bixbyite In2O3, N atom occupying an O lattice site neighboring a Ga atom occupying an In lattice site, charge 0, spin 1/2, on the In site with 6 O at a mean 2.19 Å, about C1 symmetry, nucleus: N with 1 Ga at 2.00 Å and 3 In at 2.18 to 2.49 Å, part of the defect and with the most spin; HSE; spin-up minus spin-down p occupation in the atom's PAW sphere: 0.533 electrons
m-HfO2, Cu interstitial defect neighboring a C atom occupying an O lattice site, charge 0, spin 1/2, on the O site with 4 Hf at a mean 2.20 Å, about C1 symmetry, nucleus: O with 3 Hf at 2.04 to 2.14 Å, 2.65 Å from the atom with the most spin; HSE; spin-up minus spin-down p occupation in the atom's PAW sphere: 0.023 electrons
cubic Y2O3 in Ia-3, cubic, H interstitial defect neighboring an Al atom occupying an Y lattice site, charge 0, spin 1/2, on the Y site with 6 O at a mean 2.28 Å, about C1 symmetry, nucleus: O with 4 Y at 2.24 to 2.30 Å and 1 H at 2.45 Å, 2.45 Å from the atom with the most spin; HSE (remark: this charge is never the stable one); spin-up minus spin-down p occupation in the atom's PAW sphere: 0.025 electrons
wurtzite GaN in P63mc, hexagonal, native N interstitial neighboring a Sc atom occupying a Ga lattice site, charge +2, spin 1/2, about Cs symmetry, nucleus: N with 3 Ga at 1.92 to 1.96 Å and 1 Sc at 2.03 Å, 2.8 Å from the atom with the most spin, mean of 2 alike; HSE; spin-up minus spin-down p occupation in the atom's PAW sphere: 0.012 electrons
beta-Si3N4, Rh interstitial defect, charge 0, spin 1/2, about C1 symmetry, nucleus: N with 3 Si at 1.75 Å and 1 Rh at 2.38 Å, 2.38 Å from the atom with the most spin; HSE; spin-up minus spin-down p occupation in the atom's PAW sphere: 0.014 electrons
Si2N2O in Cmc21, orthorhombic, Co atom occupying a Si lattice site, charge 0, spin 5/2, about C1 symmetry, nucleus: N with 2 Si at 1.70 to 1.71 Å and 1 Co at 1.83 Å, 1.83 Å from the atom with the most spin; HSE; spin-up minus spin-down p occupation in the atom's PAW sphere: 0.244 electrons
ZrSiO4 in I41/amd, tetragonal, N atom occupying an O lattice site neighboring an Al atom occupying a Si lattice site, charge +3, spin 1/2, about C1 symmetry, nucleus: O with 1 N at 1.16 Å and 2 Zr at 2.44 to 2.65 Å, 1.16 Å from the atom with the most spin; HSE; spin-up minus spin-down p occupation in the atom's PAW sphere: 0.161 electrons
α-quartz SiO2 in P3221, trigonal, Ir interstitial defect, charge 0, spin 1/2, about C1 symmetry, nucleus: O with 2 Si at 1.61 to 1.63 Å, 2.71 Å from the atom with the most spin; HSE; spin-up minus spin-down p occupation in the atom's PAW sphere: 0.024 electrons
ordered Hf0.5Zr0.5O2 in Pc, monoclinic, O vacancy neighboring an Y atom occupying a Zr lattice site, polar orthorhombic phase, Hf and Zr in alternate (001) planes, charge +2, spin 1/2, on the O site with 1 Hf and 2 Zr at a mean 2.11 Å, about C1 symmetry, nucleus: O with 1 Zr at 2.13 Å, 2 Hf at 2.18 Å and 1 Y at 2.79 Å, 2.62 Å from the atom with the most spin; HSE; spin-up minus spin-down p occupation in the atom's PAW sphere: 0.029 electrons
wurtzite AlN in P63mc, hexagonal, Ta atom occupying an Al lattice site, charge 0, spin 1, about C3v symmetry, nucleus: N with 3 Al at 1.86 to 1.89 Å and 1 Ta at 2.04 Å, 2.04 Å from the atom with the most spin, mean of 3 alike; HSE; spin-up minus spin-down p occupation in the atom's PAW sphere: 0.013 electrons
BN in F-43m, cubic, C atom occupying a N lattice site neighboring a C atom occupying a B lattice site, charge +1, spin 1/2, about Cs symmetry, nucleus: N with 4 B at 1.55 to 1.59 Å, 2.52 Å from the atom with the most spin, mean of 2 alike; HSE; spin-up minus spin-down p occupation in the atom's PAW sphere: 0.045 electrons
argutite (GeO2), Ru atom occupying a Ge lattice site, charge +1, spin 3/2, about D2h symmetry, nucleus: O with 2 Ge at 1.89 Å and 1 Ru at 1.94 Å, 1.94 Å from the atom with the most spin, mean of 2 alike; HSE; spin-up minus spin-down p occupation in the atom's PAW sphere: 0.059 electrons
alpha-Al2O3 in R-3c, rhombohedral, Ir interstitial defect, charge 0, spin 1/2, about C1 symmetry, nucleus: O with 3 Al at 1.84 to 1.88 Å and 1 Ir at 2.01 Å, 2.01 Å from the atom with the most spin; HSE (remark: this charge is never the stable one); spin-up minus spin-down p occupation in the atom's PAW sphere: 0.042 electrons
monoclinic ZrO2, Ga atom occupying a Zr lattice site neighboring a F atom occupying an O lattice site, charge -1, spin 1/2, on the O site with 3 Zr at a mean 2.09 Å, about C1 symmetry, nucleus: O with 2 Zr at 2.03 to 2.06 Å and 1 Ga at 2.07 Å, 2.07 Å from the atom with the most spin; HSE (remark: this charge is never the stable one); spin-up minus spin-down p occupation in the atom's PAW sphere: 0.026 electrons
wurtzite ZnO in P63mc, Al on Zn's site next to Cu on Zn's site, charge +1, spin 1/2, about Cs symmetry, nucleus: O with 1 Cu at 1.92 Å and 3 Zn at 1.99 Å, 1.92 Å from the atom with the most spin; HSE; spin-up minus spin-down p occupation in the atom's PAW sphere: 0.072 electrons
A-type La2O3, Ge atom occupying a La lattice site neighboring a Ge atom occupying a La lattice site, charge -1, spin 1/2, about C1 symmetry, nucleus: O with 1 Ge at 1.82 Å and 3 La at 2.55 to 2.63 Å, 1.82 Å from the atom with the most spin; HSE (remark: this charge is never the stable one); spin-up minus spin-down p occupation in the atom's PAW sphere: 0.074 electrons